Computed values

r2SCAN meta-GGA run on In6PAs3Sb2 (#8), Sn at the In position (site 2 of 6), 1 in 12 (remark: doubtful) finished: electronic DOS in a window of about ±0.4 eV centered on the Fermi energy = 0.384 states/eV per atom
DFT (PBE) run on zirconium titanium tin oxide Zr2TiSnO8 (#119) finished: average electronic part of the relative permittivity = 5.055, n_avg (long-wavelength limit, mean over directions) = 2.248, birefringence Δn (ne − no) = 0.176
DFT (PBEsol) run on HfCoGa intermetallic (#189), (10-10) slab, 11.9 Å film finished: E_surf = 2.4 J/m^2
DFT (PBE) run on Ga4CO4 (#36) (remark: doubtful: it includes the strain energy of another functional's geometry) finished: E_f = -1.3 eV/atom
WC run on silver gold sulfide AgAuS (#63), (100) slab, 8.9 Å film (remark: doubtful: it includes the strain energy of another functional's geometry) finished: E_surf = 0.2 J/m^2
r2SCAN meta-GGA run on ZnSnSb2 (I-42d), (110) surface, 8.9 Å film finished: mean nearest-neighbour (NN) spacing = 2.681 Å, film thickness measured between the outermost atomic centers = 7.294 Å, smallest interatomic separation = 2.611 Å
HSE06 hybrid DFT run on MoSeTe (P-6m2), As substituting for Se, 25% As finished: calculated HOMO-LUMO energy gap ΔEHL = 0.000 eV
r2SCAN meta-GGA run on NiFe, (101) film, about 10 Å thick ({111} on the underlying cubic axes), with Al for the outermost Fe finished: WF = 4.7 eV